| formula | space group | system | method | remark | result |
|---|---|---|---|---|---|
| SnHfS<sub>2</sub>Se<sub>2</sub> | P3m1, No. 156 | constrained to the TiSnS<sub>2</sub>Se<sub>2</sub> lattice | PBE+D3(BJ) | - | mean distance to the nearest neighbour 2.581 Å; mean distance from the Hf site to its 6 nearest neighbours 2.587 Å |
| WTaS<sub>2</sub>Se<sub>2</sub> | - | isolated sheet | GGA-PBEsol | - | mean distance to the nearest neighbour 2.457 Å; height between the outermost atoms 3.239 Å; lattice constant a 3.294 Å; lattice constant b 5.718 Å; mean distance from the Ta site to its 6 nearest neighbours 2.506 Å |
| NbCuO<sub>3</sub> | R3c, No. 161 | - | GGA-PBE | doubtful | mean distance to the nearest neighbour 1.934 Å |
| half-Heusler TiNiSb | - | constrained to the NiMnSb lattice | GGA-PBEsol | - | mean distance to the nearest neighbour 2.519 Å; mean distance from the Ti site to its 4 nearest neighbours 2.519 Å |
| Mn3SeO6 | R3 | on the lattice of Mn3TeO6 | GGA-PBEsol | - | mean distance to the nearest neighbour 1.894 Å; mean distance from the Se site to its 6 nearest neighbours 2.092 Å |
| Nb<sub>2</sub>TaP<sub>3</sub> | Cm, No. 8 | uniaxial strain ∥ [010]: -4.5%, transverse dimensions constant | GGA-PBEsol | - | mean distance to the nearest neighbour 2.475 Å; shortest distance from Nb to its first shell of neighbours 2.471 Å; longest distance from Nb to its first shell of neighbours 2.495 Å |
| ZrAl<sub>2</sub>PbO<sub>6</sub> | R32, No. 155 | constrained to the PbAl<sub>2</sub>TiO<sub>6</sub> lattice | GGA-PBE | - | mean distance to the nearest neighbour 1.979 Å; mean distance from the Zr site to its 3 nearest neighbours 2.060 Å |
| NiCu2Al | P2/m | +3.6% biaxial strain in the (010) plane, other dimensions held | GGA-PBEsol | - | mean distance to the nearest neighbour 2.549 Å; shortest distance from Cu to its first shell of neighbours 2.549 Å; longest distance from Cu to its first shell of neighbours 2.706 Å |
| NbNaO<sub>3</sub> | Pna2<sub>1</sub>, No. 33 | under biaxial strain of +3% in the (001) plane, other dimensions fixed | DFT-LDA | doubtful | mean distance to the nearest neighbour 1.979 Å; shortest distance from Nb to its first shell of neighbours 1.860 Å; longest distance from Nb to its first shell of neighbours 2.117 Å |
| MoTe<sub>2</sub> | - | isolated sheet, strained +3% along both in-plane axes | GGA-PBE | - | mean distance to the nearest neighbour 2.762 Å; height between the outermost atoms 4.064 Å; shortest distance from Mo to its first shell of neighbours 2.714 Å; longest distance from Mo to its first shell of neighbours 2.972 Å |
| FeSbS<sub>4</sub> | Cm, No. 8 | [010], [001] shear strain component = +4.5% | PBE+D3(BJ) | - | mean distance to the nearest neighbour 2.448 Å; shortest distance from Fe to its first shell of neighbours 2.304 Å; longest distance from Fe to its first shell of neighbours 2.329 Å |
| A15 GaV<sub>3</sub> | - | uniaxial strain ∥ [001]: +2.25%, transverse dimensions constant | GGA-PBE | - | mean distance to the nearest neighbour 2.453 Å; shortest distance from V to its first shell of neighbours 2.338 Å; longest distance from V to its first shell of neighbours 2.998 Å |
| VZrN<sub>2</sub> | Pmmm, No. 47 | [001], [010] shear strain component = +3.38% | GGA-PBE | - | mean distance to the nearest neighbour 2.205 Å; shortest distance from Zr to its first shell of neighbours 2.205 Å; longest distance from Zr to its first shell of neighbours 2.222 Å |
| LuCsS<sub>2</sub> | P6<sub>3</sub>/mmc, No. 194 | under biaxial strain of +3% in the (0001) plane, other dimensions fixed | GGA-PBEsol | - | mean distance to the nearest neighbour 2.919 Å; shortest distance from Cs to its first shell of neighbours 3.467 Å; longest distance from Cs to its first shell of neighbours 3.467 Å |
| graphite (C) | P6<sub>3</sub>/mmc, No. 194 | [1-100], [11-20] shear strain component = +1.12% | rVV10 | - | mean distance to the nearest neighbour 1.421 Å; shortest distance from C to its first shell of neighbours 1.421 Å; longest distance from C to its first shell of neighbours 1.431 Å |
| Hg<sub>4</sub>S<sub>2</sub>TeSe | P-4m2, No. 115 | constrained to the Cd<sub>4</sub>S<sub>2</sub>TeSe lattice | GGA-PBEsol | - | mean distance to the nearest neighbour 2.590 Å; mean distance from the Hg site to its 4 nearest neighbours 2.627 Å |
| MgFeCr4O8 | Imm2 | +1.5% uniaxial strain along [100], other dimensions held | GGA-PBE | - | mean distance to the nearest neighbour 1.998 Å; shortest distance from Fe to its first shell of neighbours 1.982 Å; longest distance from Fe to its first shell of neighbours 2.003 Å |
| Sn<sub>2</sub>PbSSe<sub>2</sub> | P-3m1, No. 164 | under biaxial strain of -3.6% in the (11-20) plane, other dimensions fixed | GGA-PBEsol | - | mean distance to the nearest neighbour 2.826 Å; shortest distance from Pb to its first shell of neighbours 2.931 Å; longest distance from Pb to its first shell of neighbours 2.982 Å |
| Pb<sub>3</sub>CuZr<sub>5</sub> | P6<sub>3</sub>/mcm, No. 193 | under biaxial strain of +1% in the (10-10) plane, other dimensions fixed | GGA-PBE | - | mean distance to the nearest neighbour 2.881 Å; shortest distance from Pb to its first shell of neighbours 3.000 Å; longest distance from Pb to its first shell of neighbours 3.750 Å |
| AlGaInP<sub>3</sub> | P3m1, No. 156 | constrained to the InGaAlAs<sub>3</sub> lattice | GGA-PBEsol | - | mean distance to the nearest neighbour 2.490 Å; mean distance from the P site to its 4 nearest neighbours 2.519 Å |
| Rh<sub>2</sub>P | Pnma, No. 62 | constrained to the Co<sub>2</sub>P lattice | GGA-PBEsol | - | mean distance to the nearest neighbour 2.152 Å; mean distance from the Rh site to its first shell of neighbours 2.510 Å |
| SnCdN<sub>2</sub> | P3m1, No. 156 | constrained to the ZnSnN<sub>2</sub> lattice | GGA-PBE | - | mean distance to the nearest neighbour 2.025 Å; mean distance from the Cd site to its 4 nearest neighbours 2.129 Å |
| VMnO<sub>3</sub> | R-3, No. 148 | constrained to the MnNiO<sub>3</sub> lattice | GGA-PBE | - | mean distance to the nearest neighbour 1.899 Å; mean distance from the V site to its 6 nearest neighbours 1.946 Å |
| GaCuCl<sub>4</sub> | P2/m, No. 10 | constrained to the CuAlCl<sub>4</sub> lattice | PBE+D3(BJ) | - | mean distance to the nearest neighbour 2.390 Å; mean distance from the Ga site to its 6 nearest neighbours 2.400 Å |